Simulation summary

Calculations on FePt2Zn (P4/mmm) with PET-OMat-S (machine-learned potential) yield an elastic constant C44 of 85.61 GPa, a Poisson's ratio (Hill average) of 0.317, a longitudinal speed of sound in a polycrystal of 4.354 km/s, a transverse speed of sound in a polycrystal of 2.253 km/s and an elastic Debye temperature of 309.2 K.

With LDA, we obtain for LaPdSb (F-43m) an elastic constant C44 of 30.91 GPa, a Poisson's ratio (Hill average) of 0.322, a longitudinal speed of sound in a polycrystal of 4.227 km/s, a transverse speed of sound in a polycrystal of 2.167 km/s and an elastic Debye temperature of 247.2 K.

With EAM (force field), we obtain for AlMgZr$_6$ (P4/mmm) an elastic constant C44 of 45.74 GPa, a Poisson's ratio (Hill average) of 0.370, a longitudinal speed of sound in a polycrystal of 4.861 km/s, a transverse speed of sound in a polycrystal of 2.207 km/s and an elastic Debye temperature of 262.6 K.

With rigid-ion Morse (force field), we obtain for Ca$_2$O$_5$Sc$_2$ (P4/mmm) (remark: doubtful: the cell is unstable against strain in DFT) an elastic constant C44 of 23.98 GPa, a Poisson's ratio (Hill average) of 0.329, a longitudinal speed of sound in a polycrystal of 7.838 km/s, a transverse speed of sound in a polycrystal of 3.955 km/s and an elastic Debye temperature of 549.5 K.

Calculations on Cu$_2$MgSn (P4/mmm) with PET-OMAD-S (machine-learned potential) yield an elastic constant C44 of 31.12 GPa, a Poisson's ratio (Hill average) of 0.337, a longitudinal speed of sound in a polycrystal of 4.165 km/s, a transverse speed of sound in a polycrystal of 2.066 km/s and an elastic Debye temperature of 274.8 K.

With PET-OMat-S (machine-learned potential), we obtain for CaN$_2$Sn (I-42d) (remark: doubtful: it relaxed to a cell whose proportions differ from the given one's by over 8%) an elastic constant C44 of 60.62 GPa, a Poisson's ratio (Hill average) of 0.316, a longitudinal speed of sound in a polycrystal of 5.249 km/s, a transverse speed of sound in a polycrystal of 2.720 km/s and an elastic Debye temperature of 355.4 K.

With PET-OMat-S (machine-learned potential), we obtain for BaMg$_2$S$_3$ (P-3m1) an elastic constant C44 of 37.01 GPa, a Poisson's ratio (Hill average) of 0.262, a longitudinal speed of sound in a polycrystal of 5.393 km/s, a transverse speed of sound in a polycrystal of 3.061 km/s and an elastic Debye temperature of 359.0 K.

Calculations on AlNi$_2$SbZr$_2$ (I-42d) with PET-OMat-S (machine-learned potential) yield an elastic constant C44 of 62.44 GPa, a highest zone-centre vibration of the computed cell of 309.6 cm⁻¹, a Poisson's ratio (Hill average) of 0.253, a longitudinal speed of sound in a polycrystal of 5.687 km/s, a transverse speed of sound in a polycrystal of 3.269 km/s and an elastic Debye temperature of 409.5 K.